- 5-layer stack of MoS2 in AbA CaC AcA BaB AbA stacking, sites labeled bottom to top, uppercase for anions and lowercase for cations: optB86b-vdW (remark: not checked against measurements) energy of the valence band top measured from the vacuum level above -5.460 eV, conduction band minimum relative to the top vacuum level -4.498 eV
- GaAs (gallium monoarsenide), vacancy–silicon defect pair (V_As–Si_Ga), charge 0, atom: Si with 3 As at 2.45 to 2.46 Å, part of the defect: r2SCAN (remark: the vacancy's electrons may be shared out unevenly) ground-state Bader charge of Si 0.63 e
- loss of one H atom from adsorbed AlH(CH3)2I to the surface, forming Al(CH3)2I* and H*, on Al-terminated Al3Ti(110): harmonic transition-state theory on optB88-vdW//rev-vdW-DF2 (remark: the same calculation in rev-vdW-DF2 missed its lab check on barriers; an adsorbate has partly split) log10 kb (s⁻¹ per site, unit coverages) at 300 °C 12.2
- zinc-blende carborundum, zinc atom occupying a silicon lattice site (Zn_Si): r2SCAN net atomic charge of Zn from Bader analysis, defect charge state -1 0.87 e, net atomic charge of Zn from Bader analysis, defect charge state -2 0.86 e
- c-boron nitride, hydrogen atom occupying a nitrogen lattice site (H_N), charge state -2, off-site H (interstitial–vacancy-like), free-carrier scattering neglected, defect concentration 1×10²⁰ cm⁻³: r2SCAN + T-matrix and Boltzmann transport (remark: this method missed its lab check on dopants that give free carriers) average inverse relaxation time for phonon-defect scattering at 3 THz (mass term only) 0.023 ns⁻¹, average inverse relaxation time for phonon-defect scattering at 4 THz (mass term only) 0.071 ns⁻¹, average inverse relaxation time for phonon-defect scattering at 6 THz (mass term only) 0.34 ns⁻¹, average inverse relaxation time for phonon-defect scattering at 8 THz (mass term only) 1.0 ns⁻¹, average inverse relaxation time for phonon-defect scattering at 12 THz (mass term only) 4.6 ns⁻¹, average inverse relaxation time for phonon-defect scattering at 16 THz (mass term only) 16 ns⁻¹
- the reaction Ti(C6H6)2(g) + 6 AlH(CH3)2(g) → TiAl(s) + 5 Al(CH3)3(g) + 3/2 C6H6(g): rev-vdW-DF2 (remark: this method missed its lab check, putting depositions too far uphill) reaction energy from total electronic energies -4.59 eV, Gibbs reaction energy at 200 °C, all gases at 1 bar each -3.63 eV, Gibbs reaction energy at 300 °C, all gases at 1 bar each -3.56 eV, Gibbs reaction energy at 400 °C, all gases at 1 bar each -3.47 eV
- H-terminated Si(100)-(2×1) (one H per dimer atom), band of the symmetric C-H stretch of CH3 bonded to C (one mode per cell) at the reacting site after the step Si-H* + Si(nPr)Cl3 → Si-Si(nPr)Cl2* + HCl, computational cell 1.2 nm² in area: PBEsol (remark: not checked against measurements; the product may have lower forms; rough, from few k-points) sum of the two in-plane components of the infrared intensity per cell 21 km/mol
- isolated system of one neutral rubidium atom and one neutral cesium atom, state: lowest found, energy reference: free atoms: scalar-relativistic ωB97M-V (remark: not checked against measurements) V(r = 1.4 Å) 71.91 eV, V(r = 1.5 Å) 53.18 eV, V(r = 1.6 Å) 38.75 eV, V(r = 1.8 Å) 20.95 eV, V(r = 2 Å) 11.41 eV, V(r = 2.2 Å) 6.197 eV